{"compound": "GePoO4", "space_group": "I4_1/amd, no. 141", "method": "r²SCAN", "remark": "with spin-orbit coupling", "energy above the convex hull of competing phases [meV/atom]": 50}
{"compound": "SrLa3Cr2Ru2O12", "space_group": "P1, no. 1", "method": "r²SCAN", "energy above the convex hull of competing phases [meV/atom]": 25, "density of states at the Fermi energy [per eV per atom]": 0.32}
{"compound": "Ca3Cu4MgN4", "space_group": "P-4m2, no. 115", "method": "r²SCAN", "energy above the convex hull of competing phases [meV/atom]": 30}
{"compound": "Na2PbS2", "space_group": "C2/c, no. 15", "method": "r²SCAN", "energy above the convex hull of competing phases [meV/atom]": 17}
{"compound": "Ba2Ac3AsS4", "space_group": "I4/mmm, no. 139", "method": "r²SCAN", "energy above the convex hull of competing phases [meV/atom]": 12, "density of states at the Fermi energy [per eV per atom]": 0.32}